Q: What does PBEsol give for TaAgCo₄ [F-43m] (at the lattice parameters of TaRhCo₄) (remark: without LO-TO splitting)?
A: The highest Γ-point phonon frequency is 407 cm^-1.

Task: estimate the OFR2 result for YHOSe [P2₁/m] (biaxial ε∥ = -4.5%, (001) plane).
Answer: volume per atom 15.5 Å3/atom

Q: What does PBEsol give for Mg2CdZnO4 [R3m] (remark: doubtful)?
A: The c-axis phonon thermal conductivity κph at T = 300 K is 3.170 W/m-K.

Q: What does r2SCAN+D3(BJ)-ATM give for YAlPAs [R3m]?
A: The volume per atom is 26.5 Å3/atom.

Q: What does PBEsol give for SrBe₂PAs [I4mm]?
A: The ΔHf is -0.67 eV per atom.

Q: What does r2SCAN give for Hf2GaO [P63/mmc]?
A: The lowest q = 0 optical phonon frequency ν_opt (minus sign if imaginary) is 58.38 cm^-1.

Q: What does PET-MAD-S 1.6 (machine-learned potential) give for Ga₃Al₃P₂Sb₄ [P3m1]?
A: The elastic stiffness coefficient c44 is 26.79 GPa, the ν_VRH is 0.261, the empirically estimated Vickers hardness is 4.785 GPa, the polycrystalline longitudinal elastic wave velocity vl is 4.712 km s⁻¹, the vt (polycrystal) is 2.678 km s⁻¹ and the θD from the mean sound velocity is 298.1 K.

Task: estimate the r2SCAN result for Fr₂Ag₂TiTe₄ [C222].
Answer: total (electronic + ionic) dielectric constant 9.1